crystal & space group & theory & remark & result & measured \\
\hline
Eu3Be2Si4 & P-62m & DFT (r2SCAN) & - & largest atomic moment 6.77 μB; magnetisation 1.39 T; size of the spin polarisation at Fermi level 70 %; lead of parallel spins over the best other order 36 meV per magnetic atom & - \\
cubic Mn2SiO4 & Fd-3m, no. 227 & DFT (r2SCAN) & - & largest atomic moment 4.15 μB; magnetisation 0.00 T; lead of parallel spins over the best other order -109 meV per magnetic atom & Mn2SiO4 (tephroite, Pnma): ordered moment = 4.33 μB (single crystal, for Mn, 20 K, M2 site, antiferromagnetic component, in applied magnetic field, polarized neutron diffraction) \\
tetragonal CsFeF4 & P4/mmm, no. 123 & r²SCANh & - & largest atomic moment 4.02 μB; magnetisation 0.00 T; lead of parallel spins over the best other order -112 meV per magnetic atom & - \\
trigonal RuWBr6 & P-31m, no. 162 & r²SCAN+U+rVV10 & the magnetic order is undecided & largest atomic moment 1.75 μB; magnetisation 0.11 T; size of the spin polarisation at Fermi level 100 %; lead of parallel spins over the best other order 3 meV per magnetic atom & - \\
cubic Fe2MoAl & Fm-3m, no. 225 & DFT (r2SCAN) & - & largest atomic moment 2.23 μB; magnetisation 0.00 T; size of the spin polarisation at Fermi level 0.0 %; lead of parallel spins over the best other order -260 meV per magnetic atom & - \\
FeSBr & Pca21 & r²SCAN+rVV10 & - & largest atomic moment 3.50 μB; magnetisation 0.00 T; lead of parallel spins over the best other order -362 meV per magnetic atom & - \\
LiVSi2O6 & Pbcn & r²SCAN+U & - & largest atomic moment 1.50 μB; magnetisation 0.00 T; lead of parallel spins over the best other order -17 meV per magnetic atom & - \\
orthorhombic NaNiCl4 & Fdd2, no. 43 & DFT (r2SCAN) & - & largest atomic moment 0.95 μB; magnetisation 0.09 T; lead of parallel spins over the best other order 2 meV per magnetic atom & - \\